* Mo3N2 [R-3m], dilute Zn solute: DFT (r2SCAN) heat of solution of Zn 0.99 eV, heat of solution of Zn at saturation 1.15 eV, change of volume by one atom of Zn -0.8 Å³
* tetragonal MoTi<sub>4</sub>C<sub>4</sub> [I4/m, tetragonal], dilute limit of Zn doping: DFT (r2SCAN) heat of solution of Zn 1.72 eV, heat of solution of Zn at saturation 1.82 eV, change of volume by one atom of Zn 1.1 Å³
* B2 FeSi, dilute limit of Zn doping: DFT (r2SCAN) heat of solution of Zn -0.01 eV, heat of solution of Zn at saturation -0.01 eV, change of volume by one atom of Zn 1.4 Å³